r²SCAN predicts that an H on metal at interstitial H (charge -1) in glassy Ga2O3 (remark: such values missed their lab check, which had only other elements; a learned potential made the glass; some sites aren't minima in HSE06; some sites include a lasting rearrangement of the glass; most sites probably have a lower form) has a mean magnitude of the ²H quadrupolar coupling constant C_Q over 16 sites of 0.077 MHz, a magnitude of the ²H NQCC C_Q, lowest of 16 sites of 0.043 MHz, a maximum magnitude of the ²H quadrupolar coupling constant C_Q over 16 sites of 0.105 MHz, a 1σ width of the distribution of ²H quadrupolar coupling (C_Q) magnitudes over 16 sites of 0.016 MHz, a size of the quadrupole coupling C_Q of ²H (mean over the 9 sites where it's bonded to 1 Ga) of 0.078 MHz and a size of the quadrupole coupling C_Q of ²H (mean over the 7 sites where it's bonded to 2 Ga) of 0.075 MHz.
LAK on r2SCAN geometries predicts that an H on metal at an O vacancy holding one H (charge +1) in amorphous In-Ga-Zn oxide (In:Ga:Zn = 1:4:1) (remark: such values missed their lab check, which had only other elements; a learned potential made the glass; some sites include a lasting rearrangement of the glass) has a mean magnitude of the ²H quadrupolar coupling constant C_Q over 6 sites of 0.076 MHz, a magnitude of the ²H NQCC C_Q, lowest of 6 sites of 0.053 MHz, a maximum magnitude of the ²H quadrupolar coupling constant C_Q over 6 sites of 0.087 MHz and a 1σ width of the distribution of ²H quadrupolar coupling (C_Q) magnitudes over 6 sites of 0.012 MHz.
r²SCAN predicts that a hydroxyl's H at interstitial H (charge -1; with two electrons trapped on metals) in glassy In2O3 (remark: such values missed their lab check, which had only other elements; a learned potential made the glass; most sites may ionize in a larger cell; some sites aren't minima in HSE06; most sites include a lasting rearrangement of the glass; most sites are probably less stable than at charge +1) has a mean magnitude of the ²H quadrupolar coupling constant C_Q over 16 sites of 0.236 MHz, a magnitude of the ²H NQCC C_Q, lowest of 16 sites of 0.183 MHz, a maximum magnitude of the ²H quadrupolar coupling constant C_Q over 16 sites of 0.291 MHz and a 1σ width of the distribution of ²H quadrupolar coupling (C_Q) magnitudes over 16 sites of 0.034 MHz.
HSE06 on r2SCAN geometries predicts that an H on metal at an O vacancy holding one H (charge +1) in glassy InGaZnO4 (remark: such values missed their lab check, which had only other elements; a learned potential made the glass; some sites aren't minima in HSE06; some sites include a lasting rearrangement of the glass) has a mean magnitude of the ²H quadrupolar coupling constant C_Q over 48 sites of 0.058 MHz, a magnitude of the ²H NQCC C_Q, lowest of 48 sites of 0.027 MHz, a maximum magnitude of the ²H quadrupolar coupling constant C_Q over 48 sites of 0.078 MHz, a 1σ width of the distribution of ²H quadrupolar coupling (C_Q) magnitudes over 48 sites of 0.014 MHz, a size of the quadrupole coupling C_Q of ²H (mean over the 4 sites where it's bonded to 1 Ga) of 0.073 MHz and a size of the quadrupole coupling C_Q of ²H (mean over the 8 sites where it's bonded to 1 Ga and 1 Zn) of 0.064 MHz.
LAK on r2SCAN geometries predicts that an H on metal at an O vacancy holding two H (charge 0) in amorphous In-Zn mixed oxide with a molar In-to-Zn ratio of 1:3 (remark: such values missed their lab check, which had only other elements; a learned potential made the glass; some sites include a lasting rearrangement of the glass) has a mean magnitude of the ²H quadrupolar coupling constant C_Q over 8 sites of 0.067 MHz, a magnitude of the ²H NQCC C_Q, lowest of 8 sites of 0.052 MHz, a maximum magnitude of the ²H quadrupolar coupling constant C_Q over 8 sites of 0.078 MHz, a 1σ width of the distribution of ²H quadrupolar coupling (C_Q) magnitudes over 8 sites of 0.011 MHz, a size of the quadrupole coupling C_Q of ²H (mean over the 3 sites where it's bonded to 1 In and 1 Zn) of 0.070 MHz and a size of the quadrupole coupling C_Q of ²H (mean over the 3 sites where it's bonded to 2 Zn) of 0.068 MHz.
LAK on r2SCAN geometries predicts that an H on metal at an O vacancy holding two H (charge 0) in amorphous In-Zn mixed oxide with a molar In-to-Zn ratio of 5:1 (remark: such values missed their lab check, which had only other elements; a learned potential made the glass) has a mean magnitude of the ²H quadrupolar coupling constant C_Q over 4 sites of 0.042 MHz, a magnitude of the ²H NQCC C_Q, lowest of 4 sites of 0.027 MHz, a maximum magnitude of the ²H quadrupolar coupling constant C_Q over 4 sites of 0.053 MHz and a 1σ width of the distribution of ²H quadrupolar coupling (C_Q) magnitudes over 4 sites of 0.011 MHz.
HSE06 on r2SCAN geometries predicts that an H on metal at an O vacancy holding one H (charge +1) in amorphous In-Zn mixed oxide with a molar In-to-Zn ratio of 1:1 (remark: such values missed their lab check, which had only other elements; a learned potential made the glass; some sites include a lasting rearrangement of the glass) has a mean magnitude of the ²H quadrupolar coupling constant C_Q over 12 sites of 0.047 MHz, a magnitude of the ²H NQCC C_Q, lowest of 12 sites of 0.027 MHz, a maximum magnitude of the ²H quadrupolar coupling constant C_Q over 12 sites of 0.073 MHz and a 1σ width of the distribution of ²H quadrupolar coupling (C_Q) magnitudes over 12 sites of 0.013 MHz.
HSE06 on r2SCAN geometries gives an H on metal at interstitial H (charge -1) in amorphous 10:1:1 indium-gallium-zinc oxide (remark: such values missed their lab check, which had only other elements; a learned potential made the glass; some sites include a lasting rearrangement of the glass; most sites probably have a lower form) a mean magnitude of the ²H quadrupolar coupling constant C_Q over 15 sites of 0.053 MHz, a magnitude of the ²H NQCC C_Q, lowest of 15 sites of 0.030 MHz, a maximum magnitude of the ²H quadrupolar coupling constant C_Q over 15 sites of 0.098 MHz and a 1σ width of the distribution of ²H quadrupolar coupling (C_Q) magnitudes over 15 sites of 0.019 MHz.
HSE06 on r2SCAN geometries predicts that a hydroxyl's H at interstitial H (charge +1) in amorphous 4:1:1 indium-gallium-zinc oxide (remark: such values missed their lab check, which had only other elements; a learned potential made the glass; some sites aren't minima in HSE06; some sites include a lasting rearrangement of the glass) has a mean magnitude of the ²H quadrupolar coupling constant C_Q over 16 sites of 0.222 MHz, a magnitude of the ²H NQCC C_Q, lowest of 16 sites of 0.138 MHz, a maximum magnitude of the ²H quadrupolar coupling constant C_Q over 16 sites of 0.284 MHz, a 1σ width of the distribution of ²H quadrupolar coupling (C_Q) magnitudes over 16 sites of 0.044 MHz, a size of the quadrupole coupling C_Q of ²H (mean over the 3 sites where its O is bonded to 2 In) of 0.219 MHz and a ²H nuclear quadrupole coupling constant C_Q for H on O coordinated to 2 In and 1 Zn (mean absolute value, 5 sites) of 0.214 MHz.
LAK on r2SCAN geometries predicts that an H on metal at an O vacancy holding two H (charge +2) in amorphous 3:1:1 indium-gallium-zinc oxide (remark: such values missed their lab check, which had only other elements; a learned potential made the glass) has a mean magnitude of the ²H quadrupolar coupling constant C_Q over 4 sites of 0.056 MHz, a magnitude of the ²H NQCC C_Q, lowest of 4 sites of 0.040 MHz, a maximum magnitude of the ²H quadrupolar coupling constant C_Q over 4 sites of 0.062 MHz and a 1σ width of the distribution of ²H quadrupolar coupling (C_Q) magnitudes over 4 sites of 0.011 MHz.
HSE06 on r2SCAN geometries predicts that an H on metal at interstitial H (charge -1) in amorphous 1:3:6 indium-gallium-zinc oxide (remark: such values missed their lab check, which had only other elements; a learned potential made the glass; some sites include a lasting rearrangement of the glass; most sites probably have a lower form) has a mean magnitude of the ²H quadrupolar coupling constant C_Q over 16 sites of 0.067 MHz, a magnitude of the ²H NQCC C_Q, lowest of 16 sites of 0.048 MHz, a maximum magnitude of the ²H quadrupolar coupling constant C_Q over 16 sites of 0.078 MHz, a 1σ width of the distribution of ²H quadrupolar coupling (C_Q) magnitudes over 16 sites of 0.011 MHz, a size of the quadrupole coupling C_Q of ²H (mean over the 4 sites where it's bonded to 1 Ga and 1 Zn) of 0.064 MHz and a size of the quadrupole coupling C_Q of ²H (mean over the 6 sites where it's bonded to 2 Zn) of 0.062 MHz.
r²SCAN predicts that an H on metal at interstitial H (charge -1) in amorphous In-Ga-Zn oxide (In:Ga:Zn = 3:2:1) (remark: such values missed their lab check, which had only other elements; a learned potential made the glass; some sites aren't minima in HSE06; some sites include a lasting rearrangement of the glass; most sites probably have a lower form) has a mean magnitude of the ²H quadrupolar coupling constant C_Q over 7 sites of 0.058 MHz, a magnitude of the ²H NQCC C_Q, lowest of 7 sites of 0.037 MHz, a maximum magnitude of the ²H quadrupolar coupling constant C_Q over 7 sites of 0.081 MHz and a 1σ width of the distribution of ²H quadrupolar coupling (C_Q) magnitudes over 7 sites of 0.015 MHz.